Computed values

Calculations on Si7C [Amm2] with HSEsol (remark: without LO-TO splitting) yield a top optical phonon of 660 cm-1.

Calculations on Hf6NiGe2 [P-62m] with r2SCAN (remark: without LO-TO splitting) yield a top optical phonon of 226 cm-1.

Calculations on MgGeP2O8 [C2/m] (uniaxial strain ∥ [001]: +1%) with PBEsol (remark: without LO-TO splitting) yield a top optical phonon of 1219 cm-1.

With HISS, we obtain for SnNi2Zr2 [Cmmm] (+1.5% equibiaxial strain in (010)) (remark: without LO-TO splitting) a top optical phonon of 248 cm-1.

Calculations on MgBaB2O5 [C2] ((100)-plane biaxial strain: +1%, cell clamped out of plane) with PBEsol (remark: without LO-TO splitting) yield a top optical phonon of 1350 cm-1.

With PBEsol, we obtain for SnAlHf4C2 [P-6m2] (remark: without LO-TO splitting) a top optical phonon of 607 cm-1.

Calculations on ZnHg2CdTe4 [P-4m2] with Stillinger-Weber (force field) (remark: without LO-TO splitting) yield a top optical phonon of 256 cm-1.

With PBEsol, we obtain for β-Mg2P2O7 [C2/m] (remark: without LO-TO splitting) a top optical phonon of 1115 cm-1.